DFT results

## S3 Te2 Zn5 [C2], (100) slab, 17.8-Å-thick slab
r²SCAN results
electron affinity: 4.07 eV

## MgSiO3 (magnesium metasilicate), (001)-oriented film, ca. 7 Å thick, outermost oxygen exchanged for sulfur
WC results
electron affinity: 4.33 eV

## rock salt caesium chloride [Fm-3m], (001) slab, 13.8-Å-thick slab
r²SCAN+D3(BJ) results
electron affinity: 0.64 eV

## PbSO3 [P21/m], (010) surface, 5.4 Å film
r²SCAN results
electron affinity: 2.63 eV